First-principles data

Task: estimate the PBEsol result for LuScO3 (lutetium scandate) (R3m).
Answer: wavenumber of the lowest-lying optical phonon at the Brillouin zone centre (negative if imaginary) 117.1 cm⁻¹

Task: estimate the PBEsol result for UNi2P2 (P4/nmm).
Answer: wavenumber of the lowest-lying optical phonon at the Brillouin zone centre (negative if imaginary) 26.47 cm⁻¹